When Y<sub>2</sub>Ag<sub>2</sub>Se<sub>3</sub>S [Cm, #8] (under 4 GPa pressure) is calculated with PBEsol, the ε<sub>s</sub> is 14.9.
We ran r²SCAN on Na<sub>3</sub>MoO<sub>3</sub>F<sub>3</sub> [R3, #146] and found that its ε<sub>s</sub> is 6.0.
When BaPbF<sub>6</sub> [R-3, #148] ([1-100]–[0001] shear strain: +2.25%) is calculated with PBEsol, the ε<sub>s</sub> is 11.6.
When AlBN2 [R3m] (at 1.5 GPa) is calculated with PBEsol, the ε<sub>s</sub> is 9.8.
We ran PBEsol on K<sub>2</sub>SeS [P6<sub>3</sub>mc, #186] ((0001)-plane biaxial strain: +4.5%, cell clamped out of plane) (remark: doubtful) and found that its ε<sub>s</sub> is 8.9.
When K<sub>2</sub>HgSnSe<sub>4</sub> [I-42m, #121] (under 1 GPa pressure) is calculated with r²SCAN, the ε<sub>s</sub> is 10.5.
When YAgTeSe [Cmm2, #35] is calculated with PBEsol (remark: doubtful), the ε<sub>s</sub> is 19.7.
When Cd<sub>8</sub>SeTe<sub>7</sub> [P-42m, #111] is calculated with PBEsol (remark: doubtful), the ε<sub>s</sub> is 12.1.
When TiSi<sub>5</sub>C<sub>6</sub> [R3, #146] is calculated with PBEsol, the ε<sub>s</sub> is 14.1.
We ran PBEsol on Cs2MgGeCl6 [Fm-3m] and found that its ε<sub>s</sub> is 16.8.
When YWN<sub>3</sub> [P2<sub>1</sub>/m, #11] is calculated with r²SCAN, the ε<sub>s</sub> is 19.1.
We ran r²SCAN+D3(BJ) on Au<sub>2</sub>Al<sub>2</sub>Se<sub>3</sub>Te [C2, #5] (under 6 GPa pressure) and found that its ε<sub>s</sub> is 13.5.
When BaSr<sub>3</sub>AsSbBr<sub>2</sub> [Pm, #6] is calculated with PBEsol (remark: doubtful), the ε<sub>s</sub> is 14.2.
When BeMg<sub>3</sub>SeS<sub>3</sub> [Cm, #8] is calculated with r²SCAN, the ε<sub>s</sub> is 7.7.
When BaNiO3 (barium nickelate) [#186] (+2% biaxial (0001) strain at constant perpendicular cell length) is calculated with PBEsol (remark: doubtful), the ε<sub>s</sub> is 23.5.
When Cd<sub>4</sub>MgTe<sub>5</sub> [Imm2, #44] is calculated with PBEsol (remark: doubtful), the ε<sub>s</sub> is 10.8.
When RbGaH<sub>4</sub> [F-43m, #216] (cell parameters taken from CsGaH<sub>4</sub>) is calculated with GAM, the ε<sub>s</sub> is 9.5.
We ran PBEsol on zinc-blende ZnS [F-43m] (+2% uniaxial strain along [001], other dimensions held) and found that its ε<sub>s</sub> is 9.2. Experiment gives unstrained ZnS (sphalerite, F-43m) a static permittivity of 8.3 (at 10^12 Hz).
When Ca<sub>6</sub>Se<sub>3</sub>TeS<sub>2</sub> [C2/m, #12] is calculated with PBEsol, the ε<sub>s</sub> is 12.7.
When AlSb [F-43m, #216] (ε<sub>biax</sub> = -0.75% in the (110) plane) is calculated with PBEsol, the ε<sub>s</sub> is 13.2. In the lab, unstrained AlSb (cubic, F-43m) shows a static permittivity of 11.21.
We ran PBEsol on Zn<sub>3</sub>Al<sub>2</sub>O<sub>6</sub> [R3m, #160] and found that its ε<sub>s</sub> is 10.6.
When Li<sub>2</sub>O [Fm-3m, #225] ((110)-plane biaxial strain: +2.4%, cell clamped out of plane) is calculated with PBEsol, the ε<sub>s</sub> is 8.2. As measured, unstrained Li2O (Fm-3m) has a static permittivity of 6 (at 7-15 GHz, before irradiation, microwave cavity perturbation).
When LiO [P4<sub>2</sub>/mnm, #136] (under 6 GPa pressure) is calculated with LDA, the ε<sub>s</sub> is 7.8.
When RbCaCO<sub>3</sub>F [P-6m2, #187] is calculated with r²SCAN, the ε<sub>s</sub> is 7.1.